Computed values

compound; space group; case; method; remark; result
orthorhombic La4MnPdN4; No. 65; -; LDA; -; "average DOS within approximately ±0.2 eV of the Fermi level 0.399 states/eV per atom; near-EF spin polarization -56.07 %; maximum local spin moment 3.143 μ_B"
Cu2Ni3Sn2; Cm; +3% shear strain between [100] and [010]; PBEsol; -; "average DOS within approximately ±0.2 eV of the Fermi level 0.635 states/eV per atom; energy difference ΔE with respect to the unstrained lattice 1.007 meV/atom; stress in shear 0.734 GPa"
infinite-layer LaNiO2; -; +2.4% uniaxial strain along [001]; HISS; -; "average DOS within approximately ±0.2 eV of the Fermi level 0.048 states/eV per atom; near-EF spin polarization 72.68 %; maximum local spin moment 1.003 μ_B; energy difference ΔE with respect to the unstrained lattice 6.063 meV/atom; axial stress under uniaxial loading (tensile positive) 6.049 GPa"
hexagonal LaB4C4; No. 187; -; SCAN; -; average DOS within approximately ±0.2 eV of the Fermi level 0.407 states/eV per atom
tetragonal MgTaPdAu; No. 99; -; SCAN+rVV10; -; "average DOS within approximately ±0.2 eV of the Fermi level 0.566 states/eV per atom; ⟨vF⟩ 5.590 10⁵ m/s"
hexagonal Hf3Ta3GeSi2; No. 189; -; r2SCAN; -; average DOS within approximately ±0.2 eV of the Fermi level 0.851 states/eV per atom
tetragonal Gd2NBi; No. 129; -; MS0; -; "average DOS within approximately ±0.2 eV of the Fermi level 0.088 states/eV per atom; near-EF spin polarization 75.80 %; maximum local spin moment 6.887 μ_B"
tetragonal Np2Ni2In; No. 127; +1.2% uniaxial strain along [110]; r2SCAN; not the ground state; "average DOS within approximately ±0.2 eV of the Fermi level 0.945 states/eV per atom; near-EF spin polarization 41.27 %; maximum local spin moment 3.707 μ_B"
hexagonal close-packed ruthenium; -; +2.25% shear strain between [1-100] and [0001]; SCAN; -; "average DOS within approximately ±0.2 eV of the Fermi level 0.762 states/eV per atom; ⟨vF⟩ 6.768 10⁵ m/s"
trigonal In3BN2P2; No. 156; at 1.5 GPa; TM; -; average DOS within approximately ±0.2 eV of the Fermi level 0.107 states/eV per atom
tetragonal WPtNi6; No. 123; -; r2SCAN; -; average DOS within approximately ±0.2 eV of the Fermi level 0.659 states/eV per atom
tetragonal CoPdSi4; No. 123; -; LAK; -; average DOS within approximately ±0.2 eV of the Fermi level 0.216 states/eV per atom
orthorhombic LaYNi4Si4; No. 65; -; HSE06; -; average DOS within approximately ±0.2 eV of the Fermi level 0.449 states/eV per atom
tetragonal CoNi5Cu4; No. 123; -1.6% uniaxial strain along [100]; PBEsol; doubtful: the average over energy may be far from the value at the Fermi level itself, and can even change the other way; average DOS within approximately ±0.2 eV of the Fermi level 1.074 states/eV per atom
CaMn2C2; Fddd; spins alternating (010) planes; optB88-vdW; -; "average DOS within approximately ±0.2 eV of the Fermi level 1.106 states/eV per atom; maximum local spin moment 0.000 μ_B"
tetragonal MgAl3; No. 139; on the lattice of VAl3; LDA; -; "average DOS within approximately ±0.2 eV of the Fermi level 0.338 states/eV per atom; ⟨vF⟩ 12.78 10⁵ m/s"
Zr4Mo2C3; P3m1; on the lattice of Ta4Mo2C3; v2-sregTM; -; average DOS within approximately ±0.2 eV of the Fermi level 0.940 states/eV per atom
orthorhombic manganese tetraboride; No. 71; -; r2SCAN+SOC; -; "average DOS within approximately ±0.2 eV of the Fermi level 0.099 states/eV per atom; maximum local spin moment 0.715 μ_B; maximum absolute local orbital moment 0.001 μ_B"
trigonal Co3CuAl2; No. 156; -; PBEsol+SOC; -; "average DOS within approximately ±0.2 eV of the Fermi level 1.009 states/eV per atom; maximum local spin moment 1.223 μ_B; maximum absolute local orbital moment 0.057 μ_B"
Zr2ScN; P63/mmc; -; optB88-vdW; -; average DOS within approximately ±0.2 eV of the Fermi level 1.115 states/eV per atom
TiTaRu2Ga4; P4mm; -; LDA (VWN); -; average DOS within approximately ±0.2 eV of the Fermi level 0.697 states/eV per atom
monoclinic Li5IrO4; No. 12; -; WC; -; "average DOS within approximately ±0.2 eV of the Fermi level 0.435 states/eV per atom; near-EF spin polarization -98.66 %; maximum local spin moment 1.243 μ_B"
D1a WNi4; -; +1.2% uniaxial strain along [110]; LDA; -; average DOS within approximately ±0.2 eV of the Fermi level 0.909 states/eV per atom
monoclinic NiPtBi3; No. 11; -0.75% uniaxial strain along [001]; HSE12s; -; average DOS within approximately ±0.2 eV of the Fermi level 0.435 states/eV per atom
orthorhombic Ti3Ir2PdGaAl2; No. 38; -; r2SCAN; -; average DOS within approximately ±0.2 eV of the Fermi level 0.259 states/eV per atom
orthorhombic TiTa5NiPt; No. 25; -; BEEF-vdW; -; average DOS within approximately ±0.2 eV of the Fermi level 0.665 states/eV per atom
trigonal CMn2; No. 164; -; r2SCAN+SOC; -; "average DOS within approximately ±0.2 eV of the Fermi level 0.624 states/eV per atom; maximum local spin moment 2.779 μ_B; maximum absolute local orbital moment 0.002 μ_B"
tetragonal Nb5W4; No. 139; -1.5% biaxial strain in the (001) plane, other dimensions held; LAK; -; average DOS within approximately ±0.2 eV of the Fermi level 0.757 states/eV per atom
orthorhombic Zr2Ti2Zn; No. 65; on the lattice of Zr2Ti2Ag; r2SCAN; -; "average DOS within approximately ±0.2 eV of the Fermi level 1.161 states/eV per atom; Voigt–Reuss–Hill shear modulus 36.20 GPa; Hill-averaged Young's modulus 95.92 GPa; isotropic Poisson ratio (VRH) 0.325; polycrystalline P-wave velocity 4.892 km s⁻¹; transverse elastic wave velocity in the polycrystal 2.492 km s⁻¹"
rhombohedral TaNbV2O6; No. 146; spins ferromagnetic; r2SCAN; -; "average DOS within approximately ±0.2 eV of the Fermi level 0.231 states/eV per atom; near-EF spin polarization -96.02 %; maximum local spin moment 2.269 μ_B"
Ba2MgAgAl4; C2/m; -; r2SCAN; -; average DOS within approximately ±0.2 eV of the Fermi level 0.592 states/eV per atom
rhombohedral Sc2Au2Cd3; No. 166; -; LAK; -; average DOS within approximately ±0.2 eV of the Fermi level 0.418 states/eV per atom